{"formula": "tetragonal La₂AlO₂", "sg": "I4/mmm", "xc": "HSE06", "calculated band gap [eV]": 0.00}
{"formula": "tetragonal Hf₄MoIr₃", "sg": "I4/mmm", "xc": "RPA@r²SCAN", "remark": "doubtful: it includes the strain energy of another functional's geometry", "formation energy [eV/atom]": -0.83}
{"formula": "monoclinic C₇H₃F₂N", "sg": "P2₁/m", "xc": "rVV10", "mean electron effective mass [m_e]": 2.29}
{"formula": "VZrS2Se2", "sg": "C2/m", "xc": "HSE06", "net magnetic moment [μB/atom]": 0.18}